DFT results

Formula & Space group & System & Method & Computed band gap [eV] \\
\hline
LiCuAlBS4 & Pc & - & DD-RSH-CAM with spin-orbit coupling & 4.36 \\
Li$_{7}$CuAl$_{8}$O$_{16}$ & R-3m, rhombohedral & - & hybrid DFT (HSE06) & 4.81 \\
Bi2Si2O7 & P-1 & no spin & B3LYP & 5.10 \\
CsSc2ThTe2 & Amm2 & - & DFT (r2SCAN) & 0.00 \\
HeY$_{8}$P$_{8}$ & F-43m, cubic & nonmagnetic calculation & DFT (r2SCAN) & 0.00 \\
LiMgZnBeScSe$_{5}$ & P1, triclinic & - & hybrid DFT (HSE06) & 2.27 \\
Na$_{2}$Pb$_{2}$TeSe$_{2}$ & R-3m, rhombohedral & - & DFT (r2SCAN) & 1.63 \\
MgZnAl$_{2}$GeTe$_{3}$ & P2$_{1}$, monoclinic & - & hybrid DFT (HSE06) & 1.91 \\